{"compound": "B2 TiRu", "method": "GGA-PBE", "DOS within ~0.4 eV of E_F [states/eV per atom]": 0.295}